First-principles data

Na4ScAs (P4/nmm, No. 129), (001) slab by r²SCAN → E_surf 0.2 J m⁻²
CdGa3SnP5 (P1, No. 1), (112) slab by r2SCAN+rVV10 → E_surf 1.1 J m⁻²
Y3CNS (P3m1), (01-13) surface by r²SCAN → E_surf 1.2 J m⁻²
InSnS2 (P4/mmm, No. 123), (101) slab by r2SCAN+rVV10 (remark: perhaps lowered by a distortion) → E_surf 0.2 J m⁻²